Relaxed structures from a DFT study of Ta on C's site in SiC (P63mc)

They can include metastable forms and reference structures, such as a clean host or a free molecule. Learned potentials proposed many of the starting structures, and made any amorphous part.

A periodic cell (C47Si48Ta, charge +4, atomic moments summing to 0.7 μB), relaxed in r2SCAN with forces of up to 0.25 eV/Å left:
96
Lattice="0 0 10.0772 9.2335 5.3309 0 0 10.6619 0" pbc="T T T"
Si 1.54 2.699 0.014
Si 3.059 5.334 0.017
Si 1.538 7.989 0.025
Si 4.595 7.995 0.013
Si 3.074 10.646 0.026
Si 6.133 10.655 0.019
Si 9.232 10.676 0.017
Si 4.592 13.302 0.016
Si 7.653 13.291 0.016
Ta 8.331 5.843 1.29
C 1.626 2.746 1.903
C 0.012 5.306 1.899
C 6.226 5.327 1.886
C 3.113 5.363 1.897
C 7.722 7.915 1.889
C 1.492 8.011 1.904
C 4.6 7.992 1.895
C 6.132 10.592 1.898
C 3.033 10.672 1.905
C 7.653 13.19 1.906
C 4.633 13.312 1.9
Si 4.614 4.415 2.54
Si 1.582 4.497 2.544
Si 3.062 7.127 2.54
Si 1.449 9.812 2.536
Si 4.582 9.755 2.539
Si 7.704 9.77 2.541
Si 3.104 12.443 2.546
Si 6.117 12.35 2.545
Si 9.229 12.392 2.545
Si 6.1 7.124 2.582
Si 7.585 14.792 2.75
Si 0.208 2.006 2.754
C 3.071 1.776 4.433
C 4.609 4.436 4.42
C 1.539 4.451 4.428
C 3.066 7.111 4.422
C 6.148 7.098 4.444
C 1.506 9.778 4.447
C 4.596 9.761 4.422
C 7.684 9.762 4.421
C 6.136 12.412 4.429
C 9.218 12.423 4.432
C 0.015 1.801 4.557
C 7.667 15.059 4.555
Si 1.526 7.98 5.036
Si 3.074 10.66 5.037
Si 1.585 2.705 5.094
Si 3.072 5.34 5.05
Si 6.111 5.322 5.07
Si 4.59 7.998 5.058
Si 7.668 8.018 5.07
Si -0.001 10.648 5.078
Si 6.133 10.642 5.051
Si 9.229 10.652 5.055
Si 7.671 13.248 5.093
Si 4.612 13.316 5.055
C 3.071 5.33 6.935
C 6.116 5.317 6.943
C 1.541 7.972 6.923
C 4.598 7.994 6.941
C 7.675 8.017 6.943
C 6.142 10.648 6.936
C 3.09 10.652 6.923
C 9.223 10.654 6.94
C 4.606 13.32 6.94
C 1.554 2.705 6.952
C 7.656 13.276 6.95
C 9.23 15.981 7.086
Si 1.66 0.969 7.509
Si 7.588 6.267 7.479
Si 9.212 14.054 7.509
Si 0.001 3.568 7.564
Si 3.098 3.575 7.585
Si 1.535 6.198 7.572
Si 4.58 6.228 7.561
Si 3.065 8.879 7.572
Si 6.119 8.893 7.562
Si 4.623 11.545 7.572
Si 7.676 11.504 7.585
Si 6.132 14.189 7.563
Si 0.083 10.602 9.086
C 1.566 0.924 9.439
C 7.647 6.232 9.384
C 9.204 14.16 9.44
C 0.006 3.567 9.459
C 3.078 3.56 9.475
C 1.531 6.223 9.468
C 4.591 6.227 9.457
C 3.058 8.884 9.468
C 6.126 8.884 9.458
C 4.6 11.537 9.469
C 7.679 11.529 9.476
C 6.135 14.185 9.457
Si 6.057 5.269 10.009
Si 7.687 8.092 10.01

A periodic cell (C91Si92Ta, charge +4, atomic moments summing to 0.6 μB), relaxed in r2SCAN with forces of up to 0.21 eV/Å left:
184
Lattice="1.5389 7.9964 10.0772 10.7724 7.9964 0 -9.2335 10.6619 0" pbc="T T T"
Si 1.535 2.69 0.008
Si -3.083 5.33 0.01
Si 0 5.338 0.012
Si 3.072 5.332 0.007
Si -4.61 7.985 0.012
Si -1.539 7.989 0.017
Si 1.533 7.993 0.012
Si 4.596 7.991 0.002
Si -6.139 10.641 0.015
Si -3.078 10.656 0.017
Si 0 10.657 0.018
Si 3.073 10.658 0.011
Si 6.146 10.667 0.006
Si -4.622 13.325 0.011
Si -1.552 13.312 0.006
Si 1.541 13.318 0.01
Si 4.618 13.321 0.005
Ta 0.969 18.331 1.056
C 1.559 2.665 1.889
C 0.005 5.324 1.901
C 3.085 5.332 1.898
C -4.619 7.996 1.896
C -1.538 7.99 1.905
C 1.542 7.992 1.904
C 4.625 7.998 1.893
C 7.761 7.995 1.866
C 9.231 10.645 1.882
C -6.145 10.671 1.894
C -3.073 10.665 1.899
C 0.002 10.661 1.906
C 3.074 10.661 1.9
C 6.156 10.653 1.893
C -4.607 13.33 1.895
C -1.528 13.333 1.891
C 1.534 13.337 1.894
C 4.61 13.329 1.89
C 7.689 13.316 1.895
C -3.073 15.993 1.884
C 0.033 16.049 1.867
C 3.063 15.999 1.882
Si 1.547 4.45 2.528
Si -1.537 4.454 2.528
Si -3.078 7.102 2.525
Si 0.001 7.107 2.528
Si 3.076 7.105 2.527
Si 6.132 7.088 2.519
Si -4.6 9.769 2.535
Si -1.538 9.77 2.527
Si 1.538 9.769 2.527
Si 4.613 9.778 2.524
Si 7.69 9.791 2.541
Si -6.135 12.446 2.533
Si -3.074 12.438 2.531
Si 0.004 12.436 2.528
Si 3.074 12.44 2.523
Si 6.149 12.438 2.527
Si -4.618 15.098 2.526
Si -1.566 15.087 2.527
Si 1.553 15.094 2.545
Si 4.631 15.099 2.533
Si 10.806 9.813 2.557
Si 3.131 17.774 2.563
Si -0.275 17.609 2.881
C 1.54 4.431 4.418
C -0.001 7.102 4.441
C 3.077 7.103 4.436
C -4.624 9.773 4.423
C -1.544 9.773 4.42
C 1.537 9.772 4.439
C 4.615 9.773 4.416
C 7.691 9.76 4.427
C -6.154 12.436 4.421
C -3.077 12.437 4.421
C 0 12.444 4.419
C 3.072 12.448 4.413
C 6.146 12.434 4.417
C 9.223 12.425 4.413
C -4.607 15.099 4.416
C -1.533 15.102 4.418
C 1.528 15.112 4.43
C 4.605 15.108 4.418
C 7.681 15.096 4.415
C -3.07 17.767 4.41
C 3.067 17.774 4.432
C 1.537 20.422 4.429
C -0.044 17.743 4.624
Si -0.009 5.309 5.016
Si -1.562 7.994 5.015
Si 1.539 7.996 5.005
Si 4.626 7.998 5.016
Si -3.085 10.662 5.042
Si -0.012 10.673 5.021
Si 3.083 10.68 5.015
Si 6.148 10.665 5.046
Si -4.613 13.32 5.045
Si -1.543 13.318 5.046
Si 1.536 13.326 5.049
Si 4.611 13.331 5.042
Si 7.68 13.32 5.035
Si -6.146 15.974 5.021
Si -3.076 15.985 5.048
Si 6.145 15.993 5.043
Si 9.225 10.654 5.05
Si -0.008 15.936 5.133
Si 3.073 15.989 5.059
Si -1.588 18.678 5.127
Si 1.547 18.66 5.087
Si 4.62 18.663 5.058
Si 3.087 21.313 5.051
C -3.083 10.66 6.932
C -0.009 10.689 6.917
C 3.088 10.702 6.906
C 6.152 10.66 6.935
C -4.614 13.321 6.932
C -1.541 13.331 6.934
C 1.537 13.327 6.936
C 4.614 13.337 6.929
C 7.684 13.32 6.924
C 10.745 13.3 6.911
C -6.136 15.97 6.915
C -3.075 15.989 6.933
C 3.07 15.992 6.94
C 6.142 15.99 6.931
C 9.198 15.981 6.911
C -4.577 18.646 6.907
C 4.613 18.655 6.941
C -0.009 21.311 6.933
C 3.076 21.316 6.936
C 1.546 8 7.019
C -0.004 15.97 6.986
C -1.55 18.658 6.982
C 1.54 18.655 6.958
Si -0.131 8.954 7.466
Si 3.235 8.977 7.459
Si 9.207 14.201 7.535
Si -7.699 16.733 7.466
Si 7.689 11.546 7.562
Si -1.562 11.567 7.561
Si 1.539 11.566 7.56
Si 4.634 11.579 7.564
Si -3.079 14.21 7.567
Si -0.002 14.2 7.593
Si 3.075 14.218 7.57
Si 6.147 14.218 7.559
Si -4.603 16.87 7.559
Si -1.542 16.871 7.593
Si 1.538 16.875 7.589
Si 4.607 16.879 7.569
Si 7.658 16.887 7.551
Si 0 19.54 7.584
Si 3.081 19.539 7.578
Si 6.151 19.543 7.566
Si -3.062 19.558 7.59
Si 1.528 22.177 7.553
Si 4.625 22.182 7.561
Si 1.602 8.033 8.906
C 3.106 8.899 9.426
C 9.212 14.203 9.432
C 10.757 16.877 9.414
C 3.067 24.866 9.414
C -1.544 11.543 9.454
C 1.538 11.545 9.454
C 4.613 11.549 9.457
C -3.082 14.211 9.46
C -0.003 14.204 9.478
C 3.075 14.212 9.464
C 6.149 14.214 9.455
C -4.62 16.88 9.452
C -1.543 16.876 9.476
C 1.536 16.878 9.476
C 4.608 16.878 9.463
C 7.675 16.884 9.451
C -3.088 19.544 9.474
C -0.002 19.541 9.47
C 3.075 19.545 9.468
C 6.15 19.543 9.46
C -1.544 22.204 9.456
C 1.533 22.194 9.451
C 4.611 22.211 9.454
Si 9.165 15.966 10.026
Si 1.483 23.943 10.027
Si -0.001 10.698 10.073
Si 7.666 13.309 10.071
Si 4.648 23.969 10.074

A periodic cell (C47Si48Ta, charge +4, net moment 1 μB), relaxed in HSE06 with forces of up to 0.27 eV/Å left:
96
Lattice="0 0 10.0772 9.2335 5.3309 0 0 10.6619 0" pbc="T T T"
Si 1.535 2.692 0.024
Si 4.596 2.654 0.011
Si 0.011 5.334 0.024
Si 3.068 5.334 0.018
Si 1.574 7.988 0.015
Si 4.625 8.004 0.023
Si 7.705 8.032 0.014
Si 3.099 10.645 0.024
Si 6.153 10.652 0.018
Ta 8.661 5.003 1.069
C 1.564 2.677 1.906
C 4.634 2.675 1.896
C 0.017 5.346 1.905
C 3.099 5.348 1.899
C 6.25 5.335 1.886
C 1.539 8.013 1.902
C 4.638 8.003 1.905
C 7.709 7.988 1.901
C 3.099 10.678 1.906
C 6.179 10.67 1.899
C 7.745 13.406 1.887
Si 3.098 1.789 2.539
Si 4.611 4.436 2.53
Si 1.557 4.462 2.541
Si 3.105 7.12 2.542
Si 4.642 9.779 2.54
Si 7.719 9.79 2.542
Si 6.147 12.436 2.53
Si 0.042 1.819 2.574
Si 0.026 7.109 2.553
Si 6.17 7.13 2.553
Si 1.596 9.788 2.575
Si 7.441 4.295 2.915
C 3.09 1.784 4.425
C 4.623 4.449 4.419
C 1.545 4.452 4.423
C 3.086 7.115 4.425
C 6.162 7.103 4.439
C 4.628 9.774 4.423
C 7.705 9.777 4.424
C 6.164 12.441 4.419
C 9.232 12.447 4.439
C 0.01 1.774 4.458
C 1.542 9.784 4.459
C 7.664 4.425 4.668
Si 1.565 2.688 5.035
Si 4.624 2.669 5.049
Si 3.078 5.34 5.047
Si 1.552 7.986 5.042
Si 7.693 8.013 5.041
Si 3.111 10.673 5.035
Si 6.164 10.657 5.046
Si 0.023 0.013 5.068
Si 0.009 5.327 5.053
Si 6.095 5.359 5.117
Si 4.618 8.005 5.053
Si 7.689 13.26 5.118
C 1.558 2.71 6.919
C 4.622 2.668 6.936
C 0.007 5.328 6.942
C 3.082 5.338 6.935
C 1.564 7.981 6.931
C 4.618 8.003 6.942
C 7.694 8.025 6.93
C 3.126 10.656 6.919
C 6.165 10.662 6.935
C 0.016 0.009 7.048
C 6.111 5.334 6.978
C 7.675 13.286 6.978
Si 1.715 0.989 7.481
Si 7.571 6.298 7.499
Si 0.007 8.738 7.5
Si 6.139 3.544 7.575
Si 0.01 3.567 7.573
Si 3.102 3.58 7.573
Si 1.547 6.2 7.573
Si 4.58 6.243 7.587
Si 3.094 8.886 7.573
Si 6.143 8.901 7.572
Si 7.698 11.506 7.588
Si 4.652 11.557 7.573
Si 0.075 0.044 8.922
C 7.697 6.213 9.443
C 9.229 14.221 9.444
C 1.571 0.907 9.453
C 6.141 3.545 9.461
C 0.006 3.555 9.465
C 3.076 3.558 9.467
C 1.537 6.229 9.466
C 4.601 6.231 9.476
C 3.082 8.889 9.466
C 6.163 8.879 9.466
C 4.619 11.546 9.467
C 7.697 11.53 9.477
Si 6.093 5.31 10.046
Si 7.645 13.283 10.046

A periodic cell (C47Si48Ta, charge +5), relaxed in HSE06 with forces of up to 0.37 eV/Å left:
96
Lattice="0 0 10.0772 9.2335 5.3309 0 0 10.6619 0" pbc="T T T"
Si 1.536 2.699 0.014
Si 3.046 5.337 0.014
Si 1.534 8 0.025
Si 4.59 7.999 0.001
Si 3.063 10.644 0.024
Si 6.125 10.667 0.015
Si 9.228 10.683 0.013
Si 4.583 13.302 0.013
Si 7.651 13.294 0.017
Ta 8.18 5.923 1.283
C 1.633 2.735 1.904
C 0.018 5.297 1.896
C 6.25 5.301 1.865
C 3.117 5.36 1.895
C 7.759 7.906 1.866
C 1.494 8.018 1.909
C 4.611 7.986 1.885
C 6.135 10.589 1.897
C 3.027 10.665 1.909
C 7.665 13.189 1.907
C 4.643 13.31 1.897
Si 4.609 4.405 2.545
Si 1.586 4.486 2.548
Si 3.07 7.117 2.546
Si 4.594 9.752 2.545
Si 7.71 9.778 2.546
Si 6.127 12.352 2.55
Si 0.001 7.05 2.55
Si 6.095 7.126 2.596
Si 1.515 9.773 2.587
Si 3.115 12.443 2.551
Si 0.254 1.946 2.763
Si 7.66 14.781 2.76
C 1.541 4.446 4.428
C 4.612 4.434 4.418
C 3.07 7.108 4.424
C 6.157 7.093 4.443
C 4.601 9.759 4.423
C 7.688 9.759 4.419
C 3.075 12.435 4.434
C 6.141 12.413 4.43
C 9.222 12.421 4.434
C 1.511 9.775 4.463
C 0.022 1.792 4.563
C 7.679 15.057 4.561
Si 1.528 7.97 5.046
Si 3.084 10.663 5.046
Si 1.591 2.704 5.097
Si 0 5.318 5.055
Si 3.072 5.335 5.05
Si 6.115 5.313 5.067
Si 4.59 7.998 5.059
Si 7.677 8.019 5.067
Si 0.001 10.647 5.098
Si 6.137 10.644 5.051
Si 7.675 13.243 5.096
Si 4.615 13.313 5.055
C 4.603 2.658 6.939
C 3.066 5.329 6.933
C 6.11 5.315 6.941
C 1.54 7.973 6.93
C 4.596 7.995 6.938
C 7.675 8.023 6.942
C 3.09 10.652 6.929
C 6.141 10.652 6.934
C 9.221 10.657 6.939
C 1.555 2.706 6.955
C 7.656 13.275 6.955
C 9.227 15.983 7.097
Si 1.663 0.974 7.512
Si 7.577 6.273 7.462
Si 9.21 14.051 7.513
Si 0.003 3.573 7.557
Si 3.097 3.577 7.585
Si 1.532 6.198 7.572
Si 4.571 6.23 7.551
Si 3.064 8.88 7.573
Si 6.114 8.9 7.553
Si 4.622 11.548 7.572
Si 7.675 11.503 7.585
Si 6.129 14.184 7.557
Si 0.064 10.615 9.064
C 4.572 6.233 9.447
C 7.631 6.242 9.384
C 6.112 8.899 9.448
C 1.542 0.919 9.457
C 0.007 3.575 9.452
C 3.071 3.563 9.475
C 1.522 6.234 9.47
C 3.054 8.887 9.469
C 4.587 11.54 9.47
C 7.674 11.535 9.476
C 6.128 14.18 9.451
C 9.196 14.185 9.462
Si 6.018 5.261 9.97
Si 7.675 8.129 9.972

A periodic cell (C47Si48Ta, charge +4, net moment 1 μB), relaxed in DD-RSH-CAM with forces of up to 0.24 eV/Å left:
96
Lattice="0 0 10.0772 9.2335 5.3309 0 0 10.6619 0" pbc="T T T"
Si 1.535 2.692 0.024
Si 4.596 2.654 0.011
Si 0.01 5.335 0.024
Si 3.068 5.334 0.018
Si 1.575 7.989 0.015
Si 4.625 8.003 0.023
Si 7.705 8.032 0.014
Si 3.099 10.645 0.024
Si 6.153 10.652 0.018
Ta 8.662 5.003 1.068
C 1.565 2.677 1.906
C 4.634 2.675 1.896
C 0.017 5.346 1.905
C 3.098 5.348 1.899
C 6.247 5.337 1.886
C 1.538 8.012 1.902
C 4.638 8.003 1.905
C 7.708 7.988 1.9
C 3.1 10.678 1.906
C 6.179 10.669 1.899
C 7.745 13.402 1.887
Si 3.098 1.789 2.54
Si 4.609 4.436 2.531
Si 1.556 4.462 2.541
Si 3.106 7.12 2.543
Si 4.642 9.778 2.541
Si 7.719 9.791 2.543
Si 6.146 12.435 2.531
Si 0.043 1.82 2.575
Si 0.026 7.109 2.554
Si 6.17 7.13 2.553
Si 1.597 9.788 2.576
Si 7.437 4.293 2.914
C 3.09 1.784 4.426
C 4.623 4.448 4.42
C 1.545 4.453 4.423
C -0.001 7.116 4.44
C 3.086 7.115 4.425
C 6.162 7.103 4.439
C 4.628 9.773 4.423
C 7.705 9.777 4.425
C 6.164 12.441 4.42
C 0.011 1.776 4.459
C 1.543 9.783 4.46
C 7.663 4.424 4.668
Si 1.565 2.688 5.035
Si 4.623 2.669 5.05
Si 3.078 5.34 5.047
Si 1.553 7.986 5.042
Si 7.692 8.013 5.041
Si 3.111 10.673 5.035
Si 6.164 10.656 5.047
Si 0.024 0.013 5.065
Si 0.009 5.327 5.054
Si 6.095 5.359 5.117
Si 4.618 8.005 5.053
Si 7.689 13.26 5.117
C 1.559 2.711 6.919
C 4.622 2.668 6.937
C 0.007 5.328 6.942
C 3.082 5.338 6.936
C 1.564 7.98 6.931
C 4.618 8.003 6.942
C 7.694 8.026 6.93
C 3.127 10.656 6.919
C 6.165 10.662 6.936
C 0.016 0.009 7.046
C 6.11 5.334 6.977
C 7.675 13.286 6.977
Si 1.715 0.989 7.481
Si 7.571 6.298 7.499
Si 0.007 8.738 7.5
Si 6.14 3.544 7.575
Si 0.01 3.566 7.573
Si 3.103 3.58 7.574
Si 1.547 6.2 7.573
Si 4.581 6.243 7.587
Si 3.094 8.886 7.573
Si 6.143 8.901 7.573
Si 7.698 11.506 7.588
Si 4.652 11.558 7.574
Si 0.075 0.044 8.921
C 7.696 6.215 9.441
C 9.23 14.22 9.442
C 1.573 0.908 9.454
C 6.141 3.545 9.461
C 0.006 3.556 9.465
C 3.076 3.558 9.467
C 1.538 6.229 9.467
C 4.601 6.231 9.476
C 3.083 8.889 9.466
C 6.163 8.879 9.466
C 4.619 11.546 9.467
C 7.697 11.53 9.477
Si 6.093 5.31 10.045
Si 7.646 13.284 10.045

A periodic cell (C47Si48Ta, charge +5), relaxed in DD-RSH-CAM with forces of up to 0.29 eV/Å left:
96
Lattice="0 0 10.0772 9.2335 5.3309 0 0 10.6619 0" pbc="T T T"
Si 1.536 2.702 0.014
Si 3.045 5.337 0.013
Si 1.535 7.999 0.026
Si 4.589 8 0.001
Si 3.064 10.644 0.025
Si 6.124 10.667 0.015
Si 9.228 10.682 0.014
Si 4.583 13.303 0.013
Si 7.648 13.293 0.017
Ta 8.185 5.921 1.296
C 1.632 2.732 1.905
C 0.018 5.296 1.897
C 6.25 5.302 1.862
C 3.117 5.363 1.894
C 7.758 7.905 1.865
C 1.492 8.018 1.909
C 4.611 7.986 1.885
C 6.134 10.587 1.897
C 3.027 10.667 1.909
C 7.665 13.189 1.909
C 4.645 13.311 1.897
Si 4.611 4.408 2.541
Si 1.588 4.486 2.546
Si 3.069 7.119 2.546
Si 4.593 9.752 2.545
Si 7.709 9.775 2.542
Si 6.127 12.349 2.547
Si 0.002 7.048 2.551
Si 6.098 7.125 2.595
Si 1.514 9.774 2.588
Si 3.117 12.443 2.552
Si 0.25 1.946 2.764
Si 7.66 14.784 2.76
C 1.54 4.444 4.426
C 4.612 4.434 4.415
C 3.07 7.107 4.424
C 6.159 7.091 4.443
C 4.602 9.759 4.424
C 7.688 9.759 4.416
C 3.076 12.436 4.435
C 6.142 12.415 4.428
C 9.222 12.42 4.435
C 1.514 9.774 4.466
C 0.022 1.791 4.564
C 7.679 15.057 4.562
Si 3.071 5.334 5.048
Si 1.528 7.969 5.046
Si 6.139 10.645 5.049
Si 3.086 10.663 5.046
Si 1.591 2.703 5.098
Si 0 5.317 5.055
Si 6.114 5.312 5.067
Si 4.592 7.997 5.056
Si 7.678 8.02 5.067
Si 0.003 10.646 5.098
Si 7.676 13.244 5.098
Si 4.617 13.314 5.054
C 4.604 2.659 6.937
C 3.066 5.33 6.931
C 6.11 5.316 6.94
C 1.54 7.973 6.931
C 4.595 7.996 6.936
C 7.673 8.022 6.941
C 3.09 10.653 6.929
C 6.141 10.652 6.932
C 9.222 10.656 6.938
C 1.555 2.707 6.956
C 7.656 13.274 6.956
C 9.227 15.984 7.098
Si 1.663 0.974 7.513
Si 7.577 6.273 7.468
Si 9.209 14.052 7.515
Si 0.003 3.572 7.557
Si 3.099 3.577 7.585
Si 1.532 6.197 7.572
Si 4.571 6.231 7.55
Si 3.064 8.881 7.573
Si 6.113 8.9 7.552
Si 4.623 11.548 7.572
Si 7.675 11.502 7.586
Si 6.13 14.185 7.556
Si 0.064 10.616 9.066
C 4.57 6.234 9.446
C 7.629 6.242 9.388
C 6.111 8.9 9.448
C 1.543 0.921 9.459
C 0.007 3.575 9.451
C 3.071 3.564 9.475
C 1.521 6.234 9.469
C 3.053 8.887 9.468
C 4.587 11.541 9.47
C 7.674 11.534 9.476
C 6.128 14.18 9.45
C 9.195 14.185 9.466
Si 6.015 5.261 9.97
Si 7.674 8.13 9.972
